Computed values

1. initially bare Al(111), then modified (added O: 21.8 per nm²), recoil ejection of AlO from the surface, kick along the outward normal to the group AlO as a whole with ligands that it shared with its neighbours, which has 4 Al-Al, 3 Al-O and 2 O-Al bonds to the surface and whose Al lies 0.66 Å below the highest atom, 0.83 nm² cell at 0 K, one trajectory after a recoil of 15.28 eV: r2SCAN molecular dynamics normal kinetic energy of AlO at 66.61 fs 2.21 eV, normal kinetic energy of AlO at 83.74 fs 1.67 eV, normal kinetic energy of AlO at 102.73 fs 1.41 eV